Al6N4PAs [P3m1, no. 156] by PET-OMAD-S (machine-learned potential) -> volume 13 Å³/atom
copper indium selenide [P-4m2, no. 115] by PBEsol -> formation energy -0.4 eV/atom; vs experimental value: CuInSe2 (I-42d): formation enthalpy -200 kJ/mol
CuCdAlTe3 [Cm] by r2SCAN (remark: without LO-TO splitting) -> highest zone-center phonon frequency 323 cm-1
vanadium copper carbide (V2CuC) [R3m, no. 160] by HSE06 -> volume 11 Å³/atom
1T-vanadium(IV) sulfide, +1.2% [11-20] uniaxial strain by HSE06+D3(BJ) -> net magnetic moment 0.3 μB/atom
CsRbH2Br4 [I422, no. 97] by vdW-DF3-opt2 -> bulk modulus 13 GPa
potassium vanadium chloride (KVCl6) [F-43m, no. 216] by HSE06 -> formation energy -1.3 eV/atom
silver(I) cyanide [R3m, no. 160] by HSE06+D3 -> lattice constant a 6.326 Å, lattice constant c 5.237 Å, density 3.674 g/cm³, mean distance to the nearest neighbour 1.447 Å; vs experimental value: a = 6.005, c = 5.257 Å (trigonal), density 3950 kg/m³, or 3.95 g/cm³ (298 K)
ordered Sc0.5Al0.5N [R-3m, no. 166] by vdW-DF-cx -> theoretical smallest direct gap 2.590 eV
magnesium mercury zinc selenide (MgHg2ZnSe4) [P-42m, no. 111] by PET-OMat-S (machine-learned potential) -> lowest optical phonon at the zone centre (negative if imaginary) 19.79 cm⁻¹
TaZrMn4 [F-43m] by PBEsol -> density 10.24 g/cm³, mean distance to the nearest neighbour 2.551 Å, lattice constant a 6.832 Å, mean distance from the Ta site to its 16 nearest neighbours 2.864 Å
Cs2ScInTe4 [C2] by PBEsol -> mean electron effective mass 0.48 m_e
mercury tin zinc telluride (HgSn2ZnTe4) [C2/m, no. 12] by HSE06 -> formation energy -0.2 eV/atom
W2Ti2S7Se [P3m1, no. 156] by r2SCAN+D3(BJ) (remark: without LO-TO splitting) -> highest zone-center phonon frequency 427 cm-1
dehydroxylated pyrophyllite (Al2Si4O11) [P-1, no. 2], +0.75% [010] uniaxial strain by HSE06+D3(BJ) (remark: without LO-TO splitting) -> highest zone-center phonon frequency 1148 cm-1
Li2AcBSe4 [I-42m, no. 121] by r2SCAN+D3(BJ)-ATM -> hole mass (harmonic mean over directions) 0.621 m_e, highest zone-centre vibration of the computed cell 558.0 cm⁻¹
Si5C [I-4m2, no. 119] by GFN1-xTB (tight binding) -> volume 18 Å³/atom
PbAlBHfSe6 [R3, no. 146] by PBEsol (remark: doubtful) -> hole mass (harmonic mean over directions) 0.958 m_e
BaHgAsH [P4/nmm, no. 129], -1% equibiaxial strain in (001) by HSE03 -> theoretical band gap 0.0 eV
TiCo5 intermetallic [P-62m, no. 189] by PET-OMat-S (machine-learned potential) -> elastic constant C44 67.42 GPa, Poisson's ratio (Hill average) 0.311, longitudinal speed of sound in a polycrystal 5.628 km/s, transverse speed of sound in a polycrystal 2.949 km/s, elastic Debye temperature 436.8 K
Ta2ZrAsP2 [Amm2, no. 38] by r2SCAN -> density of states within about 0.2 eV of the Fermi level 0.691 states/eV per atom, Drude plasma energy (mean over directions) 3.037 eV, resistivity times mean free path, ρλ (mean over directions) 17.42 10⁻¹⁶ Ω m²
vanadium diarsenide [P6422, no. 181] by HSE06 -> density of states within about 0.2 eV of the Fermi level 0.440 states/eV per atom
barium nickel trioxide [P63mc, no. 186], ε = +2.4% along [1-100], all other strain components zero by HISS+SOC (remark: doubtful: the cells may differ in a second way, such as a distortion that only some of them made, so their differences needn't come from the stated change) -> theoretical smallest direct gap 3.684 eV
Mg3Ru intermetallic [P63/mmc, no. 194] by PBEsol -> phonon-limited resistivity at 300 K 31 μΩ cm